Computed values

crystal, space group, functional, remark, energy relative to the composition-weighted average of Co2AlSi and Fe2AlSi in their Fm-3m forms [meV/atom]
FeCo5Al3Si3, Imm2, DFT (LDA), doubtful: it includes the strain energy of another functional's geometry, -4.145